## OH-terminated amorphous SiO₂ (4.1 OH nm⁻²), reaction O-H* + HfCp2Me2 → O-Hf(C5H5)Me2* + CpH (HfCp2Me2 = bis(cyclopentadienyl)dimethylhafnium), A = 1.45 nm² per cell
HSE06-D3(BJ)//r²SCAN+rVV10 results
remark: not checked against measurements; one patch of a glass that a learned potential made; the slab has a lower form
reaction energy (from the separated reactants to the adsorbed products): -1.06 eV
reaction energy (from the separated reactants to the separated products): -0.63 eV
desorption energy of the gaseous product: 0.43 eV

## dititanium nitride (No. 136), Li dissolved, chemical-potential range limited by precipitation of the pure elements or by vacancies forming spontaneously, without other compounds as competing phases
PBEsol on r²SCAN geometries results
remark: the same calculation in r2SCAN missed its lab check
equilibrium activation energy of diffusion by Ti vacancies, from its most stable site (Ti-rich): 6.13 eV
equilibrium activation energy of diffusion by Ti vacancies, from its most stable site (N-rich): 3.92 eV

## the gas-phase reaction FeCp(SiH3)(CO)2 → FeCp(SiH3)(CO) + CO
a collision-limit estimate on PBE0-D3(BJ) results
remark: not checked against measurements; a ground state's spin is unsure
log10 of an upper bound on the high-pressure rate constant in s⁻¹ (200 °C): -0.5
log10 of an upper bound on the high-pressure rate constant in s⁻¹ (300 °C): 3.0
log10 of an upper bound on the high-pressure rate constant in s⁻¹ (400 °C): 5.4

## Cs atom dissolved interstitially in amorphous SiO₂, E_F = E_g/2 above the VBM
HSE06 on r²SCAN geometries results
remark: not checked against measurements; a learned potential made the glass
most stable charge state: 1 e

## amorphous mixed oxide of indium, gallium and zinc in the atomic proportions 2:1:1, Ga atom (bonded to 4 O; 2.70 Å from the defect) at interstitial H (charge -1; as H on metal; nearest metals Zn at 1.6 Å, In at 2.1 Å, Ga at 2.7 Å, Zn at 2.8 Å and In at 3.2 Å)
DFT (r2SCAN) results
remark: such values missed their lab check; a learned potential made the glass; usually not the lowest form at this charge
quadrupole coupling C_Q of ⁷¹Ga: 13.9 MHz
field-gradient asymmetry η: 0.38

## amorphous In-Ga-Zn oxide (In:Ga:Zn = 3:1:2), O atom (bonded to 4 In at 2.17 to 2.34 Å), defect-free, quenched sample 4
DFT (r2SCAN) results
remark: such values missed their lab check; a learned potential made the glass
quadrupole coupling C_Q of ¹⁷O: 2.22 MHz
field-gradient asymmetry η: 0.62

## O adatom on Ru(0001) precovered with 5.9 O atoms per nm², in-plane cell area 1.02 nm²
r²SCAN+rVV10//rev-vdW-DF2 results
remark: the same calculation in rev-vdW-DF2 missed its lab check on clean surfaces
formation energy (against H2O(g) and H2(g)): 0.02 eV
change in adsorption energy from the clean surface (positive if weaker): 0.74 eV

## N_O defect in amorphous InGaZnO₄ with a low mass density of 5.24 g cm⁻³, oxygen position formerly bound to gallium (1.82 Å), zinc (1.90 Å) and indium (2.11 Å)
DD-PBE0 results
remark: a learned potential made the glass; not checked against measurements, and a related check on crystals missed; a single hole may be bound too weakly; one site in one model; includes a lasting rearrangement of the glass
effective correlation energy U: 0.80 eV

## ruthenium aluminide (No. 221), freestanding 2.95-nm-thick (110)-oriented thin film, 14 ML thick
RPBE on rescaled r²SCAN geometries results
remark: this method missed its lab check on elements' work functions
work function: 4.59 eV

## the reaction Ta(N(CH3)2)(NH)* → Ta(HN(CH3)2)N* on N-terminated ε-TaN(10-11)
RPBE//rev-vdW-DF2 results
remark: this method puts whole depositions too far uphill
reaction energy (each species adsorbed separately): 0.14 eV

## isolated Mo(ads) at step B (triangular microfacet) of Rh(111)
RPBE results
remark: the same calculation in r2SCAN+rVV10 missed its lab check on metal adatoms; the adatom is metastable, as it's lower once it enters or rearranges the surface
adsorption energy at the step's foot, from the free atom (negative if bound): -5.095 eV

## bare (110) face of tungsten, reaction HBpin → B(pin)* + H* (HBpin = pinacolborane), 1.13 nm² surface unit cell, gas-phase pressure of 10 Pa
transition-state theory on optB88-vdW//r²SCAN+rVV10 results
remark: r2SCAN+rVV10 missed its lab check on sticking probabilities
Arrhenius activation energy of the reaction from the adsorbed state (250 °C): 0.06 eV
log10 of the rate constant of the reaction from the adsorbed state in s⁻¹ (250 °C): 12.8
log10 of the reverse rate constant in s⁻¹ (250 °C): 10.3
log10 of the reaction probability per collision (250 °C): 0.0

## one additional O atom incorporated in an amorphous W₂N matrix, mean over cells, most stable site half filled in equilibrium with ideal triplet O2 gas
RPBE on rescaled r²SCAN geometries results
remark: not checked against measurements; a cell of the glass isn't fully settled; a learned potential made the glass
log10 of the gas pressure in bar (25 °C): -71.4
log10 of the gas pressure in bar (100 °C): -55.1
log10 of the gas pressure in bar (400 °C): -26.3

## Σ61 (954)[-111] symmetric tilt grain boundary in bcc Ta
DFT (r2SCAN) results
remark: this method missed its lab check; may depend on the cell's size
grain boundary energy: 0.803 J/m²
excess volume per area: 0.05 Å

## bond scission in adsorbed C₂H₂ to give 2 CH* on the Al/Rh-terminated surface of RhAl(110)
optB88-vdW//rev-vdW-DF2 results
remark: the same calculation in rev-vdW-DF2 missed its lab check
activation barrier from the adsorbed reactant: 2.01 eV
energy of the transition state relative to the gas-phase reactant: -0.23 eV

## gas-phase ion-pair formation e⁻ + La(vinyl)Cl2 → LaCl2⁺ + C2H3⁻ + e⁻
CCSD(T)//ωB97X-D3(BJ) results
remark: not checked against measurements
thermochemical threshold energy at 0 K: 8.71 eV

## fluorite-type scandium dihydride (No. 225)
RPBE + Boltzmann transport with electron-phonon scattering results
remark: the same calculation in r2SCAN missed its lab check on Hall coefficients for a constant mean free path
ordinary weak-field Hall coefficient at 295 K (negative if electron-like): 0.128 ×10⁻¹⁰ m³/C
phonon-limited Hall mobility at 295 K: 0.95 cm²/(V s)

## unsupported monoclinic θ-Al₂O₃(001) film (C2/m, 6 cation layers), indexing cell: 11.8 × 2.9 × 5.6 Å, in-plane lattice: relaxed, reference area: as cut, surfaces: bare
LDA on r²SCAN+rVV10 geometries results
remark: not checked against measurements
energy of the crystal that it was cut from relative to the bulk α (corundum, R-3c) phase: 127.8 meV per cation

## hydroxylated monoclinic HfO₂(1̄11) with 2.3 terminal and 2.3 bridging OH/nm², reaction O-H* + Hf(OMe)4 → O-Hf(OMe)3* + MeOH (first ligand exchange), A = 1.31 nm² per surface cell
HSE06-D3(BJ)//r²SCAN+rVV10 results
remark: r2SCAN+rVV10 missed its lab check on barriers; a higher saddle may lie on the way
activation barrier (from the adsorbed state): 0.87 eV
transition-state energy (relative to the separated reactants): -3.29 eV
reverse barrier (from the adsorbed products): 0.23 eV
overall barrier (largest rise from any state to a later one, desorption included): 1.54 eV

## amorphous SiOCN with 11 at.% H (Si₄₀O₄₀N₁₈C₁₀H₁₄ model), one CH4 molecule
PBE0-D3(BJ) on r²SCAN+rVV10 geometries results
remark: not checked against measurements; the glass is a bond-switching model
solution energy at the lowest site (from the free gas, negative if bound, median over 5 cells): -0.39 eV

## zinc-blende SiGe, silicon-site carbon, ordered phase of the alloy, minimum-energy defect configuration at each q
hybrid DFT (HSE06) results
remark: the same atoms are lower as another defect; not checked against measurements
change in formation energy at a hydrostatic volume change of -1.5% (charge 0): -188 meV
change in formation energy at a hydrostatic volume change of +1.5% (charge 0): 180 meV
change in formation energy at -2% biaxial strain in the (001) plane (charge 0): -330 meV
change in formation energy at +2% biaxial strain in the (001) plane (charge 0): 304 meV
change in formation energy at -1% strain under uniaxial stress along [110] (charge 0): -77 meV
change in formation energy at +1% strain under uniaxial stress along [110] (charge 0): 75 meV

## wurtzite GaN (P63mc), As on Ga's site, charge +2
hybrid DFT (HSE06) results
on-site force constant of As (softest direction): 33.4 eV/Å²
on-site force constant of As (intermediate direction): 34.8 eV/Å²
on-site force constant of As (stiffest direction): 34.8 eV/Å²

## gaseous TaCl(OiPr)4
PBE0-D3(BJ) results
dipole moment: 1.53 D
HOMO energy: -7.86 eV
calculated HOMO-LUMO gap: 7.11 eV
zero-point energy: 1034.5 kJ/mol
standard entropy at 298 K: 745 J/(mol K)
harmonic wavenumber of the strongest infrared band: 1040 cm-1

## hydrogen interstitial (H_i) in amorphous In-Zn oxide with In:Zn = 1:3, number of atoms: 153, sample index: 4, Fermi level: CBM, reference: ½H₂
DFT (r2SCAN) results
remark: a learned potential made the glass; not checked against measurements; the trap may ionise in a larger cell; includes a lasting rearrangement of the glass
formation energy at the most stable site (charge -1, as a hydroxyl beside two trapped electrons): 1.17 eV